Calculated properties

crystal; case; functional; increase in potential energy at t = 104.3 fs [eV]; increase in potential energy at t = 134.3 fs [eV]
initially bare Cu(111), then modified (added O: 4.6 per nm²); recoil ejection of Cu from the surface, kick along the outward normal to the Cu atom, which has 9 Cu-Cu and 1 Cu-O bonds to the surface and lies 1.10 Å below the highest atom, 0.66 nm² cell at 0 K, one trajectory after a recoil of 6.947 eV; r2SCAN molecular dynamics; 4.78; 5.74